DFT results

An O atom (bonded to 2 In and 1 Ga; 3.10 Å from the defect) at an O vacancy (charge 0; the missing O was bonded to 1 In, 1 Ga and 2 Zn; nearest metals Zn at 1.7 Å, Zn at 1.7 Å, Ga at 1.7 Å, In at 2.4 Å and In at 3.4 Å) in amorphous InGaZnO4 (cooled at 270 K/ps) was studied in r²SCAN (remark: not checked against measurements; a learned potential made the glass; includes a lasting rearrangement of the glass; with the core hole its sign may differ), where its initial-state oxygen 1s core-electron binding energy minus its mean value in the film without defects equals -0.22 eV and its initial-state O 1s core-level binding energy shift relative to the same atom in the defect-free structure equals -0.19 eV.